Calculated properties

the reaction Ru(C6H6)(chd)* → Ru(cyclo[CCHCHCHCHCH])(chd)* + H* on Ru(0001) precovered with 3.8 CO per nm², 1.59 nm² cell, chd: 1,3-cyclohexadiene; harmonic transition-state theory on r2SCAN+rVV10//rev-vdW-DF2 (remark: the same calculation in rev-vdW-DF2 missed its lab check on clean surfaces' barriers); log10 of the forward rate constant in s⁻¹ (200 °C) 3.7; log10 of the forward rate constant in s⁻¹ (300 °C) 5.4; log10 of the forward rate constant in s⁻¹ (400 °C) 6.6; log10 of the backward rate constant in s⁻¹ (300 °C, per site at unit coverages) -16.3
the reaction Al(CH3CH(CH2)CH3)2* + TiCpCl3* → Al(CH3CH(CH2)CH3)2Cl* + TiCpCl2* on Al-terminated γ-TiAl(110); harmonic transition-state theory on r2SCAN+rVV10//rev-vdW-DF2 (remark: the same calculation in rev-vdW-DF2 missed its lab check on barriers; the energy of spin polarization is rev-vdW-DF2's; only an estimate, as no saddle converged; the slab's lower magnetic state isn't used); log10 of the forward rate constant in s⁻¹ (200 °C, per site at unit coverages) 5.9; log10 of the forward rate constant in s⁻¹ (300 °C, per site at unit coverages) 6.8; log10 of the forward rate constant in s⁻¹ (400 °C, per site at unit coverages) 7.5; log10 of the backward rate constant in s⁻¹ (300 °C, per site at unit coverages) -1.3
reaction Cu(Me-amd)* → Cu(CH3NC(CH3)NCH2)* + H* on Cu(111), Me-amd: N,N'-dimethylacetamidinate; harmonic transition-state theory on RPBE//rev-vdW-DF2; log10 of the forward rate constant in s⁻¹ (200 °C) 4.2; log10 of the forward rate constant in s⁻¹ (300 °C) 5.8; log10 of the forward rate constant in s⁻¹ (400 °C) 7.0; log10 of the backward rate constant in s⁻¹ (300 °C, per site at unit coverages) 8.5; log10 of the reaction probability per collision from the gas (300 °C) -1.7
bond-breaking step MoO2Br2* → MoO2Br* + Br* on oxygen-precovered molybdenum (110), 6.2 O nm⁻², slab cell with a surface area of 1.12 nm²; harmonic transition-state theory on RPBE//rev-vdW-DF2 (remark: the layer rearranges into a higher form than its reference, and a lower one may exist; it may split as it lands; may be too fast, as any rise to the separated fragments isn't counted); log10 of the forward rate constant in s⁻¹ (200 °C) 8.6; log10 of the forward rate constant in s⁻¹ (300 °C) 9.3; log10 of the forward rate constant in s⁻¹ (400 °C) 9.7